First-principles data

compound; method; shortest film–substrate distance [angstrom]; interfacial dipole shift [eV]
orthorhombic ScGe(001)/orthorhombic Ta3N5(001); r²SCAN+rVV10; 2.12; -0.0394
R-3m PtCoO2(0001) on Ama2 Sr2GeSe4(010); r²SCAN+rVV10; 2.34; 2.62
fcc Ag(100)/cubic Cu3TaS4(100), fit 4; r²SCAN+rVV10; 2.57; -0.335
hexagonal NbSi2(10-10)/orthorhombic KNbO3(010); r²SCAN+rVV10; 1.71; -0.541
cubic MgPd(110)/monoclinic SrSiO3(11-1); r²SCAN+rVV10; 1.94; 1.09
P31c Si3N4(10-10) on P42/mnm SnO2(100); r²SCAN+rVV10; 1.63; 2.18
Pm-3m YbPd(110) on Pnma P2O5(100); r²SCAN+rVV10; 2.49; -0.375
Fm-3m Pt(111) on P-31m SrSb2O6(10-11); r²SCAN+rVV10; 2.05; 0.176
TiSi2(010) (Cmcm)/rhombohedral Ga7Te10(01-12); r²SCAN+rVV10; 2.43; -1.27
Pmmn Cu3Sn(001) on R-3c TeO3(11-20); r²SCAN+rVV10; 1.94; -2.12
tetragonal NbPd3(001)/trigonal CaMg2N2(10-11); r²SCAN+rVV10; 1.89; 2.84
bcc Mo(100)/orthorhombic BaZnOS(010); r²SCAN+rVV10; 2.54; 0.663
Pa-3 PdSb2(110) on P-1 Te3SeO8(001); r²SCAN+rVV10; 2.64; 0.471
Fm-3m Co(111) on Fm-3m Rb2TeCl6(111); r²SCAN+rVV10; 2.31; 0.529
MoSi2-type TaNi2(001)/triclinic In4Sn3O12(01-1); r²SCAN+rVV10; 1.87; 0.168
Fm-3m Ag(111) on P42/mnm TiO2(100); r²SCAN+rVV10; 2.42; -0.813